DFT results

HSE06@PBE gives a freestanding sheet of CdI2-type HfSe2 (4-layer) a theoretical band gap of 1.12 eV. As measured, bulk HfSe2 (CdI2 type, P-3m1) has a band gap of 1.13 eV (indirect, optical absorption).
PBE0@PBE gives a sheet of WMoS3Se (Cm) (3 layers) a theoretical band gap of 1.86 eV.
DFT-HSE06 gives ordered Ba0.5Sr0.25Ca0.25TiO3 (No. 139) a theoretical band gap of 3.29 eV.
DFT-PBE predicts that CoNi3HfZrSi4 (P2) has a theoretical band gap of 0.00 eV.